Computed values

## hafnium oxide (HfO2) (space group Pca2_1), Lu on the Hf site, charge 0, spin 1/2, about C1 symmetry, nucleus: O with 2 Hf at 2.03 to 2.14 Å and 1 Lu at 2.43 Å, 2.34 Å from the atom with the most spin
PBEsol on HSE06 geometries results
remark: a lower, rearranged state exists; the defect's images may have set the spin's place; the electron may be partly the host's own
¹⁷O isotropic hyperfine coupling constant: -22.9 MHz
¹⁷O dipolar hyperfine coupling T (A∥ = a_iso + 2T): -54.1 MHz
electric quadrupole interaction constant eQV_zz/h of O-17: -5.48 MHz
site spin magnetisation (Voronoi-cell integration): 0.352 electrons

## α-Al2O3 (space group R-3c), N on O's site next to Zr on Al's site, charge -1, spin 1/2, about C1 symmetry, nucleus: O with 3 Al at 1.79 to 1.99 Å and 1 Zr at 2.09 Å, 2.09 Å from the atom with the most spin
r2SCAN on HSE06 geometries results
remark: in a test radical the isotropic part was over 25% off the all-electron value
¹⁷O isotropic hyperfine coupling constant: -4.41 MHz
¹⁷O dipolar hyperfine coupling T (A∥ = a_iso + 2T): -5.33 MHz

## monoclinic zirconia, N on the O site neighboring C on the O site, charge +2, spin 1/2, on the O site with 3 Zr at a mean 2.09 Å and the O site with 3 Zr at a mean 2.09 Å, about C1 symmetry, nucleus: O with 3 Zr at 2.08 to 2.18 Å, 2.64 Å from the atom with the most spin
PBEsol on HSE06 geometries results
¹⁷O isotropic hyperfine coupling constant: -0.40 MHz
¹⁷O dipolar hyperfine coupling T (A∥ = a_iso + 2T): -2.41 MHz
electric quadrupole interaction constant eQV_zz/h of O-17: 0.59 MHz
site spin magnetisation (Voronoi-cell integration): 0.019 electrons